Calculated properties

With r2SCAN with half a core hole, we obtain for an O atom (neighbours Ga at 1.82 Å (which has 4 O), Zn at 1.98 Å (4 O), In at 2.10 Å (5 O)) in InGaZnO4 in the amorphous state (quenched sample no. 6, free of defects, convolved with a 1 eV broadening function, energies calibrated on the observed peak of ZnO) (remark: such values missed their lab check; a learned potential made the glass) an O K-edge onset energy (σ = 0.25 Mb) of 532.01 eV, an O K-edge XAS centroid (528–548 eV) of 538.80 eV, an O K-edge XAS peak position (1st of 3 peaks) of 535.2 eV, an O K-edge absorption peak energy (2nd of 3 peaks) of 537.3 eV and an oxygen K-edge NEXAFS peak position (3rd peak out of 3) of 539.5 eV.
With r2SCAN with half a core hole, we obtain for an O atom (neighbours Zn at 1.90 Å (which has 5 O), In at 2.04 Å (5 O), In at 2.09 Å (6 O)) in amorphous In-Ga-Zn oxide (In:Ga:Zn = 1:1:2) (defect-free, quenched sample 1, rearranged to a lower form, 1 eV broadening, energy scale calibrated to ZnO's measured peak) (remark: such values missed their lab check; a learned potential made the glass) an O K-edge onset energy (σ = 0.25 Mb) of 531.12 eV, an O K-edge XAS centroid (528–548 eV) of 538.66 eV, an O K-edge XAS peak position (1st of 4 peaks) of 532.9 eV, an O K-edge absorption peak energy (2nd of 4 peaks) of 535.3 eV, an oxygen K-edge NEXAFS peak position (3rd peak out of 4) of 539.0 eV and a 4th peak energy in O K-XANES (of 4 peaks) of 544.3 eV.
Calculations on an O atom (neighbours Zn at 1.98 Å (which has 5 O), In at 2.02 Å (5 O), In at 2.15 Å (6 O); 3.02 Å from the defect) at an O vacancy (charge 0; the missing O was bonded to 2 In and 1 Ga; nearest metals Ga at 1.6 Å, In at 1.9 Å, In at 2.6 Å, Zn at 2.7 Å and Zn at 2.9 Å) in a-In–Ga–Zn–O with cation ratio In:Ga:Zn = 2:1:1 (1 eV broadening, energies calibrated against the measured ZnO peak) with r2SCAN with a full core hole (remark: such values missed their lab check; a learned potential made the glass) yield an O K-edge onset energy (σ = 0.25 Mb) of 530.51 eV, an O K-edge XAS centroid (528–548 eV) of 538.68 eV, an O K-edge XAS peak position (1st of 3 peaks) of 533.4 eV, an O K-edge absorption peak energy (2nd of 3 peaks) of 537.8 eV and an oxygen K-edge NEXAFS peak position (3rd peak out of 3) of 541.3 eV.
Calculations on an O atom (neighbours Zn at 1.93 Å (which has 4 O), Zn at 1.95 Å (4 O), Zn at 2.02 Å (4 O), Zn at 2.07 Å (4 O)) in amorphous In-Ga-Zn oxide (In:Ga:Zn = 1:1:4) (defect-free, quenched sample 2, rearranged to a lower form, 1 eV broadening, energy scale calibrated to ZnO's measured peak) with LAK with a full core hole on r2SCAN geometries (remark: such values missed their lab check; a learned potential made the glass) yield an O K-edge onset energy (σ = 0.25 Mb) of 532.19 eV, an O K-edge XAS centroid (528–548 eV) of 538.62 eV, an O K-edge XAS peak position (1st of 3 peaks) of 533.8 eV, an O K-edge absorption peak energy (2nd of 3 peaks) of 536.4 eV and an oxygen K-edge NEXAFS peak position (3rd peak out of 3) of 542.2 eV.
With LAK with a full core hole on r2SCAN geometries, we obtain for an O atom (neighbours Zn at 1.92 Å (which has 4 O), Zn at 2.08 Å (4 O), In at 2.17 Å (6 O), In at 2.24 Å (5 O); 1.94 Å from the defect) at an O vacancy (charge +2; the missing O was bonded to 2 In and 1 Zn; nearest metals Zn at 2.0 Å, In at 2.3 Å, In at 2.6 Å, Ga at 3.2 Å and Zn at 3.3 Å) in a-In–Ga–Zn–O with cation ratio In:Ga:Zn = 3:1:2 (1 eV broadening, energies calibrated against the measured ZnO peak) (remark: such values missed their lab check; a learned potential made the glass) an O K-edge onset energy (σ = 0.25 Mb) of 531.73 eV, an O K-edge XAS centroid (528–548 eV) of 538.28 eV, an O K-edge XAS peak position (1st of 3 peaks) of 534.1 eV, an O K-edge absorption peak energy (2nd of 3 peaks) of 537.4 eV and an oxygen K-edge NEXAFS peak position (3rd peak out of 3) of 544.4 eV.
Calculations on an O atom (neighbours Ga at 1.88 Å (which has 4 O), Ga at 1.90 Å (4 O), Ga at 1.99 Å (5 O); 3.3 Å from the defect) at an O vacancy (charge +2; the missing O was bonded to 1 In, 1 Ga and 1 Zn; nearest metals Zn at 2.4 Å, In at 2.5 Å, Ga at 2.8 Å, Zn at 3.1 Å and Zn at 3.3 Å) in amorphous In-Ga-Zn oxide (In:Ga:Zn = 1:3:2) (1 eV broadening, energy scale calibrated to ZnO's measured peak) with LAK with a full core hole on r2SCAN geometries (remark: such values missed their lab check; a learned potential made the glass) yield an O K-edge onset energy (σ = 0.25 Mb) of 532.42 eV, an O K-edge XAS centroid (528–548 eV) of 538.67 eV, an O K-edge XAS peak position (1st of 3 peaks) of 534.6 eV, an O K-edge absorption peak energy (2nd of 3 peaks) of 540.4 eV and an oxygen K-edge NEXAFS peak position (3rd peak out of 3) of 542.5 eV.
With LAK with a full core hole on r2SCAN geometries, we obtain for an O atom (neighbours In at 2.14 Å (which has 5 O), In at 2.18 Å (5 O), In at 2.22 Å (4 O), In at 2.23 Å (5 O); 2.48 Å from the defect) at an O vacancy (charge 0; the missing O was bonded to 3 In; nearest metals In at 1.5 Å, In at 1.9 Å, In at 2.9 Å, In at 3.5 Å and In at 3.7 Å) in amorphous In-Ga-Zn oxide (In:Ga:Zn = 4:1:1) (1 eV broadening, energy scale calibrated to ZnO's measured peak) (remark: such values missed their lab check; a learned potential made the glass; the structure isn't a minimum in HSE06) an O K-edge onset energy (σ = 0.25 Mb) of 531.35 eV, an O K-edge XAS centroid (528–548 eV) of 538.27 eV, an O K-edge XAS peak position (1st of 2 peaks) of 533.2 eV and an O K-edge absorption peak energy (2nd of 2 peaks) of 539.6 eV.
With r2SCAN with half a core hole, we obtain for an O atom (neighbours Ga at 1.90 Å (which has 4 O), Ga at 2.00 Å (4 O), Ga at 2.12 Å (4 O), Ga at 2.14 Å (5 O); 2.28 Å from the defect) at an O vacancy (charge 0; the missing O was bonded to 3 Ga; nearest metals Ga at 1.5 Å, Ga at 1.7 Å, Ga at 2.0 Å, Ga at 2.8 Å and Ga at 3.1 Å) in Ga2O3 in the amorphous state (1 eV broadening, energies calibrated against the measured ZnO peak) (remark: such values missed their lab check; a learned potential made the glass) an O K-edge onset energy (σ = 0.25 Mb) of 532.46 eV, an O K-edge XAS centroid (528–548 eV) of 538.72 eV, an O K-edge XAS peak position (1st of 3 peaks) of 534.8 eV, an O K-edge absorption peak energy (2nd of 3 peaks) of 537.3 eV and an oxygen K-edge NEXAFS peak position (3rd peak out of 3) of 541.0 eV.
Calculations on an O atom (of a hydroxyl; neighbours Zn at 2.09 Å (which has 4 O), In at 2.19 Å (6 O), In at 2.20 Å (6 O); H at 0.998 Å; 1.0 Å from the defect) at interstitial H (charge +1; as a hydroxyl; nearest metals In at 2.6 Å, Zn at 2.7 Å, In at 2.7 Å, In at 2.7 Å and In at 2.8 Å) in a-In–Ga–Zn–O with cation ratio In:Ga:Zn = 2:1:2 (1 eV broadening, energies calibrated against the measured ZnO peak) with r2SCAN with a full core hole (remark: such values missed their lab check; a learned potential made the glass) yield an O K-edge onset energy (σ = 0.25 Mb) of 533.20 eV, an O K-edge XAS centroid (528–548 eV) of 539.47 eV, an O K-edge XAS peak position (1st of 2 peaks) of 535.2 eV and an O K-edge absorption peak energy (2nd of 2 peaks) of 539.2 eV.
Calculations on an O atom (neighbours Ga at 1.92 Å (which has 5 O), Zn at 1.92 Å (4 O), Zn at 1.95 Å (4 O), In at 2.41 Å (6 O)) in a-In–Ga–Zn–O with cation ratio In:Ga:Zn = 1:2:1 (quenched sample no. 4, free of defects, convolved with a 1 eV broadening function, energies calibrated on the observed peak of ZnO) with r2SCAN with half a core hole (remark: such values missed their lab check; a learned potential made the glass) yield an O K-edge onset energy (σ = 0.25 Mb) of 532.14 eV, an O K-edge XAS centroid (528–548 eV) of 539.44 eV, an O K-edge XAS peak position (1st of 3 peaks) of 534.9 eV, an O K-edge absorption peak energy (2nd of 3 peaks) of 538.5 eV and an oxygen K-edge NEXAFS peak position (3rd peak out of 3) of 541.8 eV.
With LAK with a full core hole on r2SCAN geometries, we obtain for an O atom (of a hydroxyl; neighbours In at 2.17 Å (which has 6 O), In at 2.35 Å (6 O); H at 0.995 Å; 0.99 Å from the defect) at interstitial H (charge +1; as a hydroxyl; nearest metals In at 2.4 Å, In at 2.4 Å, In at 2.8 Å, In at 2.9 Å and In at 3.3 Å) in In2O3 in the amorphous state (1 eV broadening, energies calibrated against the measured ZnO peak) (remark: such values missed their lab check; a learned potential made the glass) an O K-edge onset energy (σ = 0.25 Mb) of 532.63 eV, an O K-edge XAS centroid (528–548 eV) of 539.14 eV, an O K-edge XAS peak position (1st of 4 peaks) of 534.1 eV, an O K-edge absorption peak energy (2nd of 4 peaks) of 537.4 eV, an oxygen K-edge NEXAFS peak position (3rd peak out of 4) of 538.8 eV and a 4th peak energy in O K-XANES (of 4 peaks) of 545.5 eV.
With r2SCAN with a full core hole, we obtain for the mean spectrum of 8 random O atoms in amorphous In-Ga-O with In:Ga = 1:1 (quenched sample no. 3, free of defects, convolved with a 1 eV broadening function, energies calibrated on the observed peak of ZnO) (remark: such values missed their lab check; a learned potential made the glass) an O K-edge onset energy (σ = 0.25 Mb) of 532.07 eV, an O K-edge XAS centroid (528–548 eV) of 538.60 eV, an O K-edge XAS peak position (1st of 2 peaks) of 534.6 eV and an O K-edge absorption peak energy (2nd of 2 peaks) of 537.0 eV.
Calculations on an O atom (neighbours In at 2.17 Å (which has 4 O), In at 2.20 Å (6 O), In at 2.21 Å (5 O), In at 2.42 Å (5 O); 2.63 Å from the defect) at an O vacancy (charge 0; the missing O was bonded to 3 In; nearest metals In at 1.8 Å, In at 2.2 Å, In at 2.3 Å, In at 2.8 Å and Ga at 3.8 Å) in amorphous In-Ga-O with In:Ga = 3:1 (1 eV broadening, energies calibrated against the measured ZnO peak) with LAK with a full core hole on r2SCAN geometries (remark: such values missed their lab check; a learned potential made the glass) yield an O K-edge onset energy (σ = 0.25 Mb) of 530.81 eV, an O K-edge XAS centroid (528–548 eV) of 537.79 eV, an O K-edge XAS peak position (1st of 5 peaks) of 532.8 eV, an O K-edge absorption peak energy (2nd of 5 peaks) of 535.1 eV, an oxygen K-edge NEXAFS peak position (3rd peak out of 5) of 537.6 eV and a 4th peak energy in O K-XANES (of 5 peaks) of 541.3 eV.
Calculations on an O atom (neighbours Ga at 1.90 Å (which has 5 O), Zn at 2.16 Å (4 O), In at 2.16 Å (5 O), Zn at 2.17 Å (5 O); 2.49 Å from the defect) at an O vacancy (charge +2; the missing O was bonded to 3 In and 1 Ga; nearest metals In at 2.3 Å, In at 2.3 Å, Ga at 2.5 Å, In at 2.6 Å and In at 3.4 Å) in a-In–Ga–Zn–O with cation ratio In:Ga:Zn = 5:1:3 (1 eV broadening, energies calibrated against the measured ZnO peak) with r2SCAN with half a core hole (remark: such values missed their lab check; a learned potential made the glass) yield an O K-edge onset energy (σ = 0.25 Mb) of 531.46 eV, an O K-edge XAS centroid (528–548 eV) of 538.59 eV, an O K-edge XAS peak position (1st of 2 peaks) of 534.2 eV and an O K-edge absorption peak energy (2nd of 2 peaks) of 541.2 eV.
Calculations on an O atom (neighbours Ga at 1.82 Å (which has 4 O), Zn at 1.90 Å (4 O), Zn at 1.95 Å (5 O)) in a-In–Ga–Zn–O with cation ratio In:Ga:Zn = 5:1:6 (quenched sample no. 2, free of defects, convolved with a 1 eV broadening function, energies calibrated on the observed peak of ZnO) with r2SCAN with a full core hole (remark: such values missed their lab check; a learned potential made the glass) yield an O K-edge onset energy (σ = 0.25 Mb) of 532.13 eV, an O K-edge XAS centroid (528–548 eV) of 538.71 eV, an O K-edge XAS peak position (1st of 3 peaks) of 534.5 eV, an O K-edge absorption peak energy (2nd of 3 peaks) of 537.1 eV and an oxygen K-edge NEXAFS peak position (3rd peak out of 3) of 538.5 eV.
With LAK with a full core hole on r2SCAN geometries, we obtain for an O atom (neighbours Ga at 1.86 Å (which has 4 O), In at 2.06 Å (5 O), In at 2.17 Å (3 O); 3.22 Å from the defect) at an O vacancy (charge 0; the missing O was bonded to 3 In; nearest metals In at 1.4 Å, In at 2.1 Å, In at 2.2 Å, In at 3.2 Å and In at 3.6 Å) in amorphous In-Ga-Zn oxide (In:Ga:Zn = 10:1:1) (1 eV broadening, energy scale calibrated to ZnO's measured peak) (remark: such values missed their lab check; a learned potential made the glass) an O K-edge onset energy (σ = 0.25 Mb) of 531.21 eV, an O K-edge XAS centroid (528–548 eV) of 538.07 eV, an O K-edge XAS peak position (1st of 3 peaks) of 534.4 eV, an O K-edge absorption peak energy (2nd of 3 peaks) of 537.7 eV and an oxygen K-edge NEXAFS peak position (3rd peak out of 3) of 539.5 eV.
With r2SCAN with half a core hole, we obtain for an O atom (neighbours Zn at 1.97 Å (which has 4 O), Zn at 2.00 Å (4 O), Zn at 2.05 Å (4 O), Zn at 2.16 Å (4 O); 1.97 Å from the defect) at an O vacancy (charge +2; the missing O was bonded to 2 In and 2 Zn; nearest metals Zn at 1.8 Å, Zn at 2.4 Å, In at 2.6 Å, Zn at 2.6 Å and In at 2.7 Å) in amorphous In-Zn-O with In:Zn = 1:3 (1 eV broadening, energies calibrated against the measured ZnO peak) (remark: such values missed their lab check; a learned potential made the glass) an O K-edge onset energy (σ = 0.25 Mb) of 531.22 eV, an O K-edge XAS centroid (528–548 eV) of 538.54 eV, an O K-edge XAS peak position (1st of 4 peaks) of 533.8 eV, an O K-edge absorption peak energy (2nd of 4 peaks) of 535.9 eV, an oxygen K-edge NEXAFS peak position (3rd peak out of 4) of 542.1 eV and a 4th peak energy in O K-XANES (of 4 peaks) of 546.2 eV.
Calculations on an O atom (of a hydroxyl; neighbours Zn at 2.03 Å (which has 4 O), Zn at 2.11 Å (5 O), In at 2.28 Å (5 O); H at 1.002 Å; 1.0 Å from the defect) at interstitial H (charge +1; as a hydroxyl; nearest metals Zn at 2.4 Å, Zn at 2.5 Å, Zn at 2.7 Å, Ga at 2.9 Å and In at 2.9 Å) in amorphous In-Ga-Zn oxide (In:Ga:Zn = 1:3:6) (1 eV broadening, energy scale calibrated to ZnO's measured peak) with LAK with a full core hole on r2SCAN geometries (remark: such values missed their lab check; a learned potential made the glass) yield an O K-edge onset energy (σ = 0.25 Mb) of 533.70 eV, an O K-edge XAS centroid (528–548 eV) of 539.14 eV, an O K-edge XAS peak position (1st of 3 peaks) of 536.5 eV, an O K-edge absorption peak energy (2nd of 3 peaks) of 538.4 eV and an oxygen K-edge NEXAFS peak position (3rd peak out of 3) of 543.3 eV.
Calculations on an O atom (neighbours Zn at 1.91 Å (which has 4 O), Zn at 2.05 Å (5 O), In at 2.13 Å (6 O)) in a-In–Ga–Zn–O with cation ratio In:Ga:Zn = 4:2:3 (quenched sample no. 4, free of defects, convolved with a 1 eV broadening function, energies calibrated on the observed peak of ZnO) with LAK with a full core hole on r2SCAN geometries (remark: such values missed their lab check; a learned potential made the glass) yield an O K-edge onset energy (σ = 0.25 Mb) of 531.19 eV, an O K-edge XAS centroid (528–548 eV) of 538.45 eV and an O K-edge NEXAFS peak energy (sole peak) of 533.7 eV.
Calculations on the O atom (of those within 4 Å) whose 1s level changes most at an O vacancy (charge +2) in amorphous In-Zn-O with In:Zn = 1:1 with r2SCAN with a full core hole (remark: such values missed their lab check; a learned potential made the glass; some sites aren't minima in HSE06; some sites include a lasting rearrangement of the glass) yield a mean O K-edge absorption onset over 16 sites (cross-section threshold 0.25 Mb, 1 eV broadening, calibrated to the measured ZnO peak) of 531.41 eV, a photon energy at which the O K-edge absorption cross-section rises to 0.25 Mb (lowest of 16 sites, 1 eV broadening, calibrated on the experimental ZnO peak) of 530.81 eV, a max E_onset of the O K edge (16 sites, σ_abs = 0.25 Mb, broadening 1 eV, aligned to exp. ZnO peak) of 532.09 eV, an O K-edge NEXAFS onset scatter (1σ, N = 16 sites) of 0.35 eV, an O K-edge XANES onset at 0.25 Mb (mean of the 6 sites with 2 In and 2 Zn nearest neighbours, broadened by 1 eV, energy scale aligned to the measured ZnO peak) of 531.52 eV and an O K-edge XANES onset at 0.25 Mb (mean of the 4 sites with 3 In and 1 Zn nearest neighbours, broadened by 1 eV, energy scale aligned to the measured ZnO peak) of 531.50 eV.